| Compound | System | Theory | Remark | Ir Bader charge (ground state) [e] | net Bader charge of the core-ionized iridium atom, core-hole charge included [e] | max–min spread in initial-state Ir 4f7/2 chemical shifts among like atoms [eV] |
|---|---|---|---|---|---|---|
| bare Ir(111) surface | surface Ir atom (bonded to 9 Ir, and to N of the adsorbate; 0.1 Å above the adsorbate-free surface's top heavy atom; one of 3 alike) beside the adsorbed product of the step Ti(NMe2)3* → Ti(NMe2)2* + NMe2* (earlier: Ti(NMe2)4 dissociates at its bond to NMe2), coverage 0.98 per nm² | r2SCAN on r2SCAN+rVV10 geometries | the product may have lower forms | 0.12 | -0.04 | 0.40 |